Simulation summary

GGA-PBEsol predicts that PtPd₃Se₄S₄ (#2) has an energy of mixing ΔE_mix (reference states: PdSeS and PtSeS, both in space group P21/c) of 2.070 meV/atom.
GGA-PBEsol gives Pt₃PdSe₄S₄ (#2) an energy of mixing ΔE_mix (reference states: PdSeS and PtSeS, both in space group P21/c) of -0.963 meV/atom.